Simulation summary

formula  case  theory  remark  result
wurtzite ZnO(10-10), hydroxylated with 3.0 nm⁻² terminal OH, 3.0 nm⁻² bridging OH and 3.0 nm⁻² H2O  reaction O-H* + SiH3(NiPr2) → O-SiH3* + HNiPr2 (first ligand exchange), in-plane supercell area 1.34 nm²  r²SCAN+rVV10  -  Si-O bond length of the newly formed bond in the product 1.76 angstrom
TiN(111), with a full layer of O in the places of the next N, and H on one O in three  reaction O-H* + SiH3(NiPr2) → O-SiH3* + HNiPr2 (first ligand exchange), 0.93 nm² cell  r²SCAN+rVV10  -  Si-O bond length of the newly formed bond in the product 1.66 angstrom
(001) surface of monoclinic HfO2, hydroxylated with 7.6 bridging OH per nm²  reaction O-H* + SiH(NMe2)3 → O-SiH(NMe2)2* + HNMe2 (first ligand exchange), A_cell = 1.06 nm²  r²SCAN+rVV10  -  length of the newly formed Si–O bond in the product 1.67 angstrom
amorphous Si3N4 functionalized with NH2 (4.3/nm²) and NH (4.3/nm²)  etch step (*N)2(*NH)Si(OH) + H2O(g) → (*N)(*NH)Si(OH)2 + *NH (H2O breaking the Si-N back bond (to *N)), at the silicon atom that originally has one 1.64 Å Si-O bond and 1.71, 1.79 and 1.86 Å Si-N bonds, losing the 1.86 Å bond, 1.16 nm² per cell  r²SCAN+rVV10  its edge-sharing tetrahedra may be unusually reactive; one patch of a glass that a learned potential made; one site of one small amorphous model; the surface is metastable, as it has a lower form  length of the newly formed Si–O bond in the product 1.64 angstrom; length of the newly formed N–H bond in the product 1.02 angstrom